1. Ca3LaGe4 (space group Pmm2): r2SCAN, with faces that a learned potential relaxed and DFT didn't nanoparticle formation energy ΔE_f at a size of 5 nm, using slab models relaxed only with a machine-learned interatomic potential -0.632 eV/atom
2. Sr4Bi2Te (space group I-42d), temperature: 600, bands: hse06, carriers: electrons, doping: 19: strained cells' levels (r2SCAN, without spin-orbit coupling) electron DP constant 2.1 eV
3. FePdS (space group P21/m), gap: HSE06, wavelength: 193, period: 100, width: 30, height: 150: r2SCAN, with independent particles film RI at 193 nm 1.96, film extinction coefficient at 193 nm 1.37
4. VBO4 (space group P2/c): DFT-r2SCAN ρ_calc 2.94 g/cm3, energy relative to the most stable decomposition products 8 meV atom⁻¹, energy of cohesion 6.17 eV/atom